DFT results

Compound; Case; Functional; Remark; Result
free-standing wurtzite (P6_3mc) ZnO(0001) slab with 7 cation layers; 2×2 cell, with 2 × (OH⁻ added on the positive face and H⁺ added on the negative face), doped with 1 Ga for Zn and 1 N for O per 36 Å² cell, dopants in the outermost cation layer at the polarization's positive face; LDA on r2SCAN+rVV10 geometries; "not checked against measurements; sensitive to the arrangement of H"; change on doping in the vacuum-level step (polarization's positive face minus polarization's negative face) 1.00 eV
isolated slab with 6 metal-atom layers built from bulk P42/nmc HfO₂ in the (101) orientation; indexed on a 3.6 × 3.6 × 5.2 Å cell, with 2 H2O taken up on each face, doped with 1 La for Hf and 1 interstitial H per 45 Å² cell, dopants in the second cation layer at the face with the lower vacuum level before doping; r2SCAN on r2SCAN+rVV10 geometries; "not checked against measurements; the doped film is only metastable; sensitive to the arrangement of H"; change on doping in the vacuum-level step (face with the higher vacuum level before doping minus face with the lower vacuum level before doping) 0.86 eV